DFT results

Formula	Space group	Theory	Remark	B/G	Longitudinal acoustic velocity [km s⁻¹]	Shear sound velocity [km s⁻¹]	Mean sound speed [km s⁻¹]	Debye temperature [K]	Minimum lattice contribution to the thermal conductivity [W m⁻¹ K⁻¹]
ordered Sc₂Mg₀.₅Zn₂.₅	P4/mmm	DFT-r2SCAN	metallic, and in good metals electrons carry most of the heat	1.65	5.32	3.08	3.42	387	0.92
Sc₆AsS₅	C2/m	DFT-r2SCAN	metallic, and in good metals electrons carry most of the heat	1.75	6.86	3.91	4.34	492	1.2
Er2Ni3Si5	Ibam	DFT-r2SCAN	metallic, and in good metals electrons carry most of the heat	1.78	5.92	3.35	3.73	454	1.2
HfAuAl	P-6m2	DFT-r2SCAN	metallic, and in good metals electrons carry most of the heat	1.96	4.45	2.45	2.73	310	0.76